Simulation summary

CuBa (Pnma, No. 62) | DFT (PBEsol) | theoretical density 5.469 g/cm^3 | average nearest-neighbor distance 2.870 Å | lattice parameter along the a axis 8.467 Å | b lattice parameter 4.478 Å | length of lattice vector c 6.434 Å | average distance from the Cu site to its 9 nearest neighbors 3.192 Å
Al2TiSc3O9 (P-3m1, No. 164) | r2SCAN meta-GGA (remark: doubtful: the cells may be in different spin or electronic states, so their differences needn't come from the stated change) | DOS within ~0.4 eV of EF 0.405 states/eV per atom
InZnPTe (R3m, No. 160) | PET-OMAD-S (machine-learned potential) | E_f -0.30 eV/atom
CoPtFeMn (Imm2, No. 44) | MS-PBEl | DOS within ~0.4 eV of EF 0.935 states/eV per atom | largest local magnetic moment (spin contribution) 3.199 Bohr magnetons
Cd3MgSe2Te2 (P3m1, No. 156) | DFT (PBEsol) | calculated lowest direct band-gap energy E_dir 0.479 eV
Co2FeAl (Fm-3m), +1.6% biaxial strain in the (110) plane | EAM (force field) | average volume per atom 12.4 Å^3/atom
Ga3In3P5As (P3m1, No. 156) | HSE06@PBE | calculated lowest direct band-gap energy E_dir 1.334 eV
CuAuPb2S2F2 (P-4m2, No. 115) | SevenNet-0 (machine-learned potential) (remark: without LO-TO splitting) | maximum zone-center phonon frequency (no LO-TO splitting) 235 1/cm
In2Ga3 (R-3m, No. 166) | HSE06 hybrid DFT | DOS within ~0.2 eV of EF 0.346 states/eV per atom
Fe3Ta2Zr (P4/mmm, No. 123), +1.2% equibiaxial strain in (001) | SCAN | magnetization M 0.38 μ_B/atom
NbNi2Al (P4/mmm), on the lattice of NbPd2Al | PET-OMat-S (machine-learned potential) | incompressibility 83 GPa
Rb2SnClBr5 (I4mm) | HSE06 hybrid DFT | E_f -1.41 eV/atom